CoPd2CuSn4 (space group P3m1), on the lattice of CoAu2CuSn4 / HSE06 / DOS within ~0.2 eV of EF 0.450 states/eV per atom
BaSb2O6 (space group C2/c) / r2SCAN / ΔHf -2.10 eV/atom
PdSiSe3 (space group C2/m), uniaxial [100] strain of +2% / GLLB-SC / electron band mass 0.38 mₑ
IrCu4Ag2 (space group Imm2) / PET-OMAD-S (machine-learned potential) (remark: without LO-TO splitting) / highest-frequency Γ mode without LO–TO splitting 223 1/cm
ZnPd2CoSc4 (space group R-3m) / MACE-MPA-0 (machine-learned potential) / Hill-averaged shear modulus GH 36.06 GPa / VRH-averaged elastic modulus E 95.37 GPa / second-order elastic constant C11 136.9 GPa / second-order elastic constant C12 71.77 GPa / second-order elastic constant C13 58.97 GPa / second-order elastic constant C33 151.7 GPa
GaAlBP3 (space group Imm2) / r2SCAN / electron band mass 0.35 mₑ
Cd2HgSSe2 (space group Imm2) / HSE06 / calculated band gap Eg 1.03 eV
ordered Al0.25Ga0.75SBr (space group Cm) / rVV10 / lowest q = 0 optical phonon frequency ν_opt (minus sign if imaginary) 44.48 1/cm
TaCsCl3 (space group P6_3/mmc) / PBEsol+SOC (remark: doubtful: the k-mesh, or the interpolation on it, may be too coarse) / DOS within ~0.2 eV of EF 0.076 states/eV per atom
CaSe (space group Pm-3m) / GLLB-SC / electron band mass 0.47 mₑ
AlNiTi6 (space group Pm-3), (001)-plane biaxial strain: -0.5% / r2SCAN+rVV10 / DOS within ~0.2 eV of EF 1.250 states/eV per atom / ΔE vs. the undeformed cell 0.565 meV atom⁻¹ / mean in-plane normal stress in the tension-positive convention -1.119 GPa
Zn2Pd2Ba3 (space group Immm) / r2SCAN / ΔHf -0.46 eV/atom